Calculated properties

amorphous In-Ga-Zn oxide (In:Ga:Zn = 4:1:1), O atom (neighbours Zn at 1.93 Å (which has 4 O), In at 2.11 Å (5 O), In at 2.14 Å (5 O); H at 2.25 Å; 2.25 Å from the defect) at interstitial H (charge 0; as H on metal; nearest metals Zn at 1.7 Å, In at 2.5 Å, In at 2.7 Å, Zn at 2.9 Å and In at 3.1 Å) by LAK on r2SCAN geometries (remark: a learned potential made the glass; the structure isn't a minimum in HSE06; this form is never the stable one in HSE06) -> s contribution to the local spin moment in the PAW sphere 0.007 electrons, p-orbital spin population in the atom's PAW sphere 0.171 electrons
amorphous gallium zinc oxide with an atomic Ga:Zn ratio of 1:5, Ga atom (neighbours O at 1.84, 1.85 and 1.87 Å; nearest metal Zn at 2.67 Å; 2.77 Å from the defect) with the most spin in its sphere at an O vacancy holding one H (charge 0; as H on metal; the missing O was bonded to 1 Ga and 2 Zn; nearest metals Zn at 1.8 Å, Zn at 2.1 Å, Zn at 2.7 Å, Zn at 2.8 Å and Ga at 2.8 Å) by LAK on r2SCAN geometries (remark: a learned potential made the glass; the structure isn't a minimum in HSE06; this form is never the stable one in HSE06) -> s contribution to the local spin moment in the PAW sphere 0.055 electrons, p-orbital spin population in the atom's PAW sphere 0.068 electrons, d contribution to the atomic spin moment inside the PAW sphere 0.021 electrons
amorphous In-Ga oxide (In:Ga = 2:1), In atom (neighbours O at 2.09, 2.09, 2.13, 2.20, 2.37 and 2.38 Å; nearest metal Ga at 3.25 Å; 2.84 Å from the defect) at interstitial H (charge 0; as H on metal; nearest metals In at 2.1 Å, Ga at 2.7 Å, In at 2.8 Å, In at 3.2 Å and Ga at 3.2 Å) by LAK on r2SCAN geometries (remark: a learned potential made the glass; the structure isn't a minimum in HSE06; this form is never the stable one in HSE06) -> s contribution to the local spin moment in the PAW sphere -0.002 electrons, p-orbital spin population in the atom's PAW sphere -0.001 electrons, d contribution to the atomic spin moment inside the PAW sphere 0.002 electrons
amorphous indium gallium oxide with an atomic In:Ga ratio of 1:2, Ga atom (neighbours O at 1.83, 1.93, 1.93 and 2.21 Å; H at 1.61 Å; nearest metal Ga at 3.03 Å; 1.61 Å from the defect) at an O vacancy holding one H (charge 0; as H on metal; the missing O was bonded to 1 In and 3 Ga; nearest metals Ga at 2.1 Å, In at 2.1 Å, Ga at 2.3 Å, Ga at 2.4 Å and Ga at 3.3 Å) by r²SCAN (remark: a learned potential made the glass; this form is never the stable one in HSE06) -> s contribution to the local spin moment in the PAW sphere 0.038 electrons, p-orbital spin population in the atom's PAW sphere 0.040 electrons, d contribution to the atomic spin moment inside the PAW sphere 0.004 electrons
amorphous gallium zinc oxide with an atomic Ga:Zn ratio of 1:2, Ga atom (neighbours O at 1.80, 1.87, 1.88 and 1.88 Å; nearest metal Zn at 2.99 Å; 4.92 Å from the defect) at an O vacancy (charge +1; the missing O was bonded to 3 Ga; nearest metals Ga at 1.6 Å, Ga at 1.9 Å, Ga at 2.4 Å, Zn at 3.5 Å and Zn at 3.7 Å) by HSE06 on r2SCAN geometries (remark: a learned potential made the glass; this form is never the stable one in HSE06) -> s contribution to the local spin moment in the PAW sphere 0.002 electrons, p-orbital spin population in the atom's PAW sphere 0.004 electrons, d contribution to the atomic spin moment inside the PAW sphere 0.001 electrons
amorphous indium gallium oxide with an atomic In:Ga ratio of 1:5, Ga atom (neighbours O at 1.78, 1.81 and 1.84 Å; nearest metal Ga at 2.82 Å; 1.47 Å from the defect) at an O vacancy (charge +1; the missing O was bonded to 1 In and 2 Ga; nearest metals Ga at 1.5 Å, Ga at 2.0 Å, In at 2.5 Å, Ga at 3.3 Å and Ga at 3.6 Å) by r²SCAN (remark: a learned potential made the glass; this form is never the stable one in HSE06) -> s contribution to the local spin moment in the PAW sphere 0.029 electrons, p-orbital spin population in the atom's PAW sphere 0.065 electrons, d contribution to the atomic spin moment inside the PAW sphere 0.017 electrons
amorphous gallium zinc oxide with an atomic Ga:Zn ratio of 5:1, Zn atom (neighbours O at 1.92, 1.92, 2.01 and 2.14 Å; H at 1.86 Å; nearest metal Ga at 2.88 Å; 1.86 Å from the defect) at interstitial H (charge 0; as H on metal; nearest metals Zn at 1.9 Å, Ga at 1.9 Å, Ga at 2.2 Å, Ga at 2.9 Å and Zn at 2.9 Å) by HSE06 on r2SCAN geometries (remark: a learned potential made the glass; this form is never the stable one in HSE06) -> s contribution to the local spin moment in the PAW sphere -0.005 electrons, p-orbital spin population in the atom's PAW sphere -0.001 electrons, d contribution to the atomic spin moment inside the PAW sphere 0.034 electrons
amorphous indium gallium zinc oxide with an atomic ratio of In:Ga:Zn = 2:1:1, In atom (neighbours O at 2.07, 2.15, 2.18, 2.19 and 2.27 Å; nearest metal In at 3.15 Å; 2.11 Å from the defect) at an O vacancy (charge +1; the missing O was bonded to 2 In and 1 Ga; nearest metals In at 2.0 Å, In at 2.1 Å, Ga at 2.8 Å, Zn at 3.7 Å and Ga at 3.8 Å) by r²SCAN (remark: a learned potential made the glass; this form is never the stable one in HSE06) -> s contribution to the local spin moment in the PAW sphere 0.018 electrons, p-orbital spin population in the atom's PAW sphere 0.018 electrons, d contribution to the atomic spin moment inside the PAW sphere 0.006 electrons
low-density a-InGaZnO<sub>4</sub> model with ρ = 5.53 g·cm⁻³, In atom (neighbours O at 2.07, 2.12, 2.18 and 2.34 Å; nearest metal Ga at 3.28 Å; 2.12 Å from the defect) with the most spin in its sphere at an O vacancy holding one H (charge 0; as H on metal; the missing O was bonded to 4 In; nearest metals In at 2.1 Å, In at 2.2 Å, In at 2.6 Å, In at 2.7 Å and Ga at 3.6 Å) by LAK on r2SCAN geometries (remark: a learned potential made the glass; this form is never the stable one in HSE06) -> s contribution to the local spin moment in the PAW sphere 0.095 electrons, p-orbital spin population in the atom's PAW sphere 0.090 electrons, d contribution to the atomic spin moment inside the PAW sphere 0.005 electrons
amorphous In-Zn oxide (In:Zn = 1:3), H atom (neighbours Zn at 1.71 Å (which has 4 O), Zn at 2.13 Å (4 O); nearest O at 2.48 and 2.51 Å) with the most spin in its sphere at interstitial H (charge 0; as H on metal; nearest metals Zn at 1.7 Å, Zn at 2.1 Å, Zn at 2.5 Å, Zn at 2.8 Å and Zn at 3.1 Å) by HSE06 on r2SCAN geometries (remark: a learned potential made the glass; the structure isn't a minimum in HSE06; this form is never the stable one in HSE06) -> s contribution to the local spin moment in the PAW sphere 0.242 electrons
amorphous indium gallium zinc oxide with an atomic ratio of In:Ga:Zn = 1:2:1, Zn atom (neighbours O at 1.92, 2.02, 2.05 and 2.43 Å; H at 1.70 Å; nearest metal Ga at 3.13 Å; 1.7 Å from the defect) at interstitial H (charge 0; as H on metal; nearest metals Zn at 1.7 Å, Ga at 2.5 Å, Ga at 2.8 Å, Ga at 2.9 Å and In at 2.9 Å) by r²SCAN (remark: a learned potential made the glass; this form is never the stable one in HSE06) -> s contribution to the local spin moment in the PAW sphere 0.006 electrons, p-orbital spin population in the atom's PAW sphere 0.021 electrons, d contribution to the atomic spin moment inside the PAW sphere 0.073 electrons
amorphous In-Ga-Zn oxide (In:Ga:Zn = 1:1:4), In atom (neighbours O at 2.13, 2.14, 2.18, 2.25, 2.30 and 2.64 Å; nearest metal Zn at 2.88 Å; 4.76 Å from the defect) at an O vacancy (charge +1; the missing O was bonded to 1 Ga and 2 Zn; nearest metals Zn at 1.8 Å, Ga at 1.9 Å, Zn at 2.3 Å, Zn at 3.5 Å and Zn at 3.6 Å) by LAK on r2SCAN geometries (remark: a learned potential made the glass; this form is never the stable one in HSE06) -> s contribution to the local spin moment in the PAW sphere 0.001 electrons, p-orbital spin population in the atom's PAW sphere 0.000 electrons, d contribution to the atomic spin moment inside the PAW sphere 0.000 electrons
amorphous indium gallium zinc oxide with an atomic ratio of In:Ga:Zn = 5:1:3, O atom (neighbours Ga at 1.88 Å (which has 3 O), Ga at 1.91 Å (4 O), Zn at 2.10 Å (5 O), In at 2.33 Å (5 O); 2.9 Å from the defect) at an O vacancy (charge +1; the missing O was bonded to 1 Ga and 2 Zn; nearest metals Ga at 1.8 Å, Zn at 2.0 Å, Zn at 2.2 Å, In at 2.9 Å and Ga at 3.4 Å) by r²SCAN (remark: a learned potential made the glass; this form is never the stable one in HSE06) -> s contribution to the local spin moment in the PAW sphere 0.004 electrons, p-orbital spin population in the atom's PAW sphere 0.036 electrons
amorphous indium zinc oxide with an atomic In:Zn ratio of 1:2, In atom (neighbours O at 2.05, 2.12, 2.17 and 2.20 Å; nearest metal Zn at 2.93 Å; 2.05 Å from the defect) at an O vacancy (charge +1; the missing O was bonded to 1 In and 2 Zn; nearest metals Zn at 1.9 Å, Zn at 1.9 Å, In at 2.1 Å, Zn at 3.3 Å and Zn at 3.4 Å) by HSE06 on r2SCAN geometries (remark: a learned potential made the glass; this form is never the stable one in HSE06) -> s contribution to the local spin moment in the PAW sphere 0.027 electrons, p-orbital spin population in the atom's PAW sphere 0.025 electrons, d contribution to the atomic spin moment inside the PAW sphere 0.013 electrons
amorphous indium zinc oxide with an atomic In:Zn ratio of 2:1, Zn atom (neighbours O at 1.97, 1.98, 1.98 and 2.01 Å; H at 1.72 Å; nearest metal Zn at 2.80 Å; 1.72 Å from the defect) at interstitial H (charge 0; as H on metal; nearest metals Zn at 1.7 Å, In at 2.3 Å, Zn at 2.4 Å, Zn at 2.6 Å and In at 3.2 Å) by LAK on r2SCAN geometries (remark: a learned potential made the glass; the structure isn't a minimum in HSE06; this form is never the stable one in HSE06) -> s contribution to the local spin moment in the PAW sphere -0.015 electrons, p-orbital spin population in the atom's PAW sphere -0.012 electrons, d contribution to the atomic spin moment inside the PAW sphere 0.113 electrons
amorphous indium gallium zinc oxide with an atomic ratio of In:Ga:Zn = 3:1:2, O atom (neighbours Zn at 1.87 Å (which has 3 O), Zn at 1.97 Å (4 O), In at 2.14 Å (6 O); 3.0 Å from the defect) at an O vacancy (charge +1; the missing O was bonded to 1 In, 1 Ga and 2 Zn; nearest metals Ga at 2.0 Å, Zn at 2.1 Å, Zn at 2.3 Å, In at 2.6 Å and Ga at 3.3 Å) by r²SCAN (remark: a learned potential made the glass; this form is never the stable one in HSE06) -> s contribution to the local spin moment in the PAW sphere 0.002 electrons, p-orbital spin population in the atom's PAW sphere 0.027 electrons
amorphous indium gallium zinc oxide with an atomic ratio of In:Ga:Zn = 1:3:6, O atom (neighbours Ga at 1.86 Å (which has 4 O), Zn at 2.03 Å (4 O), Zn at 2.06 Å (4 O), Zn at 2.12 Å (4 O); 2.32 Å from the defect) at interstitial H (charge 0; as H on metal; nearest metals Zn at 1.8 Å, Zn at 1.8 Å, Zn at 2.1 Å, Zn at 2.4 Å and Ga at 3.0 Å) by HSE06 on r2SCAN geometries (remark: a learned potential made the glass; the structure isn't a minimum in HSE06; this form is never the stable one in HSE06) -> s contribution to the local spin moment in the PAW sphere 0.005 electrons, p-orbital spin population in the atom's PAW sphere 0.097 electrons
amorphous Ga2O3, O atom (neighbours Ga at 1.83 Å (which has 4 O), Ga at 1.87 Å (5 O), Ga at 2.21 Å (5 O); 2.31 Å from the defect) at interstitial H (charge 0; as unbonded H; nearest metals Ga at 2.4 Å, Ga at 2.4 Å, Ga at 2.5 Å, Ga at 2.7 Å and Ga at 3.0 Å) by LAK on r2SCAN geometries (remark: a learned potential made the glass; this form is never the stable one in HSE06) -> s contribution to the local spin moment in the PAW sphere 0.004 electrons, p-orbital spin population in the atom's PAW sphere 0.061 electrons
amorphous indium gallium zinc oxide with an atomic ratio of In:Ga:Zn = 1:1:2, O atom (neighbours Zn at 1.95 Å (which has 5 O), Zn at 1.98 Å (4 O), In at 2.13 Å (4 O), Zn at 2.13 Å (4 O); 3.34 Å from the defect) at an O vacancy (charge +1; the missing O was bonded to 2 In and 2 Zn; nearest metals Zn at 1.9 Å, In at 2.0 Å, In at 2.5 Å, Zn at 3.0 Å and Ga at 3.4 Å) by LAK on r2SCAN geometries (remark: a learned potential made the glass; this form is never the stable one in HSE06) -> s contribution to the local spin moment in the PAW sphere 0.005 electrons, p-orbital spin population in the atom's PAW sphere 0.069 electrons
amorphous indium gallium zinc oxide with an atomic ratio of In:Ga:Zn = 4:2:3, Zn atom (neighbours O at 1.97, 1.98, 2.13 and 2.27 Å; nearest metal In at 3.04 Å; 2.03 Å from the defect) at an O vacancy (charge +1; the missing O was bonded to 3 In and 1 Zn; nearest metals Zn at 2.0 Å, In at 2.1 Å, In at 2.5 Å, In at 3.0 Å and Zn at 3.6 Å) by HSE06 on r2SCAN geometries (remark: a learned potential made the glass; it may ionize in a larger cell; this form is never the stable one in HSE06) -> s contribution to the local spin moment in the PAW sphere 0.025 electrons, p-orbital spin population in the atom's PAW sphere 0.015 electrons, d contribution to the atomic spin moment inside the PAW sphere 0.002 electrons
amorphous In-Ga-Zn oxide (In:Ga:Zn = 3:2:1), In atom (neighbours O at 2.04, 2.06, 2.11, 2.22 and 2.36 Å; nearest metal Ga at 3.17 Å; 2.56 Å from the defect) at an O vacancy (charge +1; the missing O was bonded to 1 In, 1 Ga and 1 Zn; nearest metals Ga at 1.9 Å, Zn at 2.5 Å, In at 2.6 Å, In at 3.1 Å and Ga at 3.4 Å) by r²SCAN (remark: a learned potential made the glass; it may ionize in a larger cell; this form is never the stable one in HSE06) -> s contribution to the local spin moment in the PAW sphere 0.004 electrons, p-orbital spin population in the atom's PAW sphere 0.000 electrons, d contribution to the atomic spin moment inside the PAW sphere 0.000 electrons
amorphous indium gallium zinc oxide with an atomic ratio of In:Ga:Zn = 2:1:3, H atom (neighbours Zn at 1.71 Å (which has 3 O), Zn at 1.78 Å (4 O), Zn at 2.05 Å (4 O); nearest O at 2.52 and 2.60 Å) at interstitial H (charge 0; as H on metal; nearest metals Zn at 1.7 Å, Zn at 1.8 Å, Zn at 2.1 Å, Zn at 3.5 Å and Ga at 3.5 Å) by LAK on r2SCAN geometries (remark: a learned potential made the glass; the structure isn't a minimum in HSE06; this form is never the stable one in HSE06) -> s contribution to the local spin moment in the PAW sphere 0.103 electrons
amorphous indium gallium zinc oxide with an atomic ratio of In:Ga:Zn = 1:4:1, O atom (neighbours Ga at 1.94 Å (which has 4 O), Ga at 2.00 Å (4 O), Ga at 2.01 Å (4 O); 1.81 Å from the defect) at an O vacancy (charge +1; the missing O was bonded to 3 Ga; nearest metals Ga at 1.8 Å, Ga at 2.0 Å, Ga at 2.2 Å, Zn at 2.9 Å and Ga at 2.9 Å) by HSE06 on r2SCAN geometries (remark: a learned potential made the glass; it may ionize in a larger cell; this form is never the stable one in HSE06) -> s contribution to the local spin moment in the PAW sphere 0.013 electrons, p-orbital spin population in the atom's PAW sphere 0.024 electrons
amorphous indium gallium zinc oxide with an atomic ratio of In:Ga:Zn = 5:1:6, Zn atom (neighbours O at 1.90, 1.93, 2.06 and 2.33 Å; H at 1.99 Å; nearest metal Zn at 2.89 Å; 1.99 Å from the defect) at interstitial H (charge 0; as H on metal; nearest metals Zn at 1.7 Å, Zn at 2.0 Å, Zn at 2.5 Å, In at 2.6 Å and Zn at 3.0 Å) by LAK on r2SCAN geometries (remark: a learned potential made the glass; the structure isn't a minimum in HSE06; this form is never the stable one in HSE06) -> s contribution to the local spin moment in the PAW sphere -0.005 electrons, p-orbital spin population in the atom's PAW sphere 0.003 electrons, d contribution to the atomic spin moment inside the PAW sphere 0.026 electrons
amorphous gallium zinc oxide with an atomic Ga:Zn ratio of 2:1, Ga atom (neighbours O at 1.81, 1.83, 1.86 and 1.96 Å; nearest metal Zn at 2.74 Å; 4.65 Å from the defect) at an O vacancy (charge +1; the missing O was bonded to 3 Ga; nearest metals Ga at 1.8 Å, Ga at 1.9 Å, Ga at 2.7 Å, Ga at 3.4 Å and Zn at 3.4 Å) by HSE06 on r2SCAN geometries (remark: a learned potential made the glass; this form is never the stable one in HSE06) -> s contribution to the local spin moment in the PAW sphere 0.005 electrons, p-orbital spin population in the atom's PAW sphere 0.005 electrons, d contribution to the atomic spin moment inside the PAW sphere 0.000 electrons
amorphous indium zinc oxide with an atomic In:Zn ratio of 1:5, O atom (neighbours Zn at 1.82 Å (which has 3 O), Zn at 1.96 Å (4 O), Zn at 1.99 Å (5 O); 2.85 Å from the defect) with the most spin in its sphere at an O vacancy (charge +1; the missing O was bonded to 1 In and 4 Zn; nearest metals Zn at 2.0 Å, Zn at 2.0 Å, Zn at 2.0 Å, In at 2.5 Å and Zn at 2.7 Å) by LAK on r2SCAN geometries (remark: a learned potential made the glass; it may ionize in a larger cell; this form is never the stable one in HSE06) -> s contribution to the local spin moment in the PAW sphere 0.005 electrons, p-orbital spin population in the atom's PAW sphere 0.088 electrons
amorphous indium gallium zinc oxide with an atomic ratio of In:Ga:Zn = 1:3:2, O atom (neighbours Ga at 1.83 Å (which has 4 O), Ga at 1.86 Å (3 O), Zn at 1.99 Å (4 O); 3.2 Å from the defect) at an O vacancy holding one H (charge 0; as H on metal; the missing O was bonded to 3 Ga; nearest metals Ga at 1.8 Å, Ga at 1.8 Å, Ga at 2.0 Å, Ga at 3.5 Å and Zn at 3.5 Å) by HSE06 on r2SCAN geometries (remark: a learned potential made the glass; it may ionize in a larger cell; this form is never the stable one in HSE06) -> s contribution to the local spin moment in the PAW sphere 0.008 electrons, p-orbital spin population in the atom's PAW sphere 0.037 electrons
amorphous gallium zinc oxide with an atomic Ga:Zn ratio of 1:1, Zn atom (neighbours O at 1.98, 2.00, 2.04 and 2.05 Å; H at 2.03 Å; nearest metal Ga at 2.82 Å; 1.9 Å from the defect) at an O vacancy holding one H (charge 0; as H on metal; the missing O was bonded to 2 Ga and 1 Zn; nearest metals Zn at 1.9 Å, Ga at 1.9 Å, Ga at 2.3 Å, Zn at 3.3 Å and Ga at 3.3 Å) by LAK on r2SCAN geometries (remark: a learned potential made the glass; this form is never the stable one in HSE06) -> s contribution to the local spin moment in the PAW sphere 0.002 electrons, p-orbital spin population in the atom's PAW sphere 0.003 electrons, d contribution to the atomic spin moment inside the PAW sphere 0.004 electrons
amorphous In-Zn oxide (In:Zn = 1:1), Zn atom (neighbours O at 1.97, 1.98, 2.04, 2.06 and 2.15 Å; nearest metal Zn at 2.81 Å; 3.72 Å from the defect) at interstitial H (charge 0; as H on metal; nearest metals Zn at 1.8 Å, Zn at 1.8 Å, In at 3.6 Å, In at 3.6 Å and Zn at 3.6 Å) by LAK on r2SCAN geometries (remark: a learned potential made the glass; this form is never the stable one in HSE06) -> s contribution to the local spin moment in the PAW sphere -0.001 electrons, p-orbital spin population in the atom's PAW sphere 0.000 electrons, d contribution to the atomic spin moment inside the PAW sphere 0.005 electrons
amorphous indium gallium zinc oxide with an atomic ratio of In:Ga:Zn = 10:1:1, O atom (neighbours Zn at 2.00 Å (which has 4 O), In at 2.09 Å (4 O), In at 2.15 Å (4 O), In at 2.64 Å (6 O); 2.75 Å from the defect) at an O vacancy (charge +1; the missing O was bonded to 4 In; nearest metals In at 2.2 Å, In at 2.3 Å, In at 2.4 Å and In at 2.7 Å) by HSE06 on r2SCAN geometries (remark: a learned potential made the glass; it may ionize in a larger cell; this form is never the stable one in HSE06) -> s contribution to the local spin moment in the PAW sphere 0.008 electrons, p-orbital spin population in the atom's PAW sphere 0.040 electrons
amorphous In-Ga-Zn oxide (In:Ga:Zn = 3:1:1), H atom (neighbours Zn at 1.72 Å (which has 4 O), In at 1.89 Å (4 O); nearest O at 2.49 and 2.52 Å) at interstitial H (charge 0; as H on metal; nearest metals Zn at 1.7 Å, In at 1.9 Å, In at 3.4 Å, In at 3.5 Å and Zn at 3.6 Å) by LAK on r2SCAN geometries (remark: a learned potential made the glass; the structure isn't a minimum in HSE06; this form is never the stable one in HSE06) -> s contribution to the local spin moment in the PAW sphere 0.094 electrons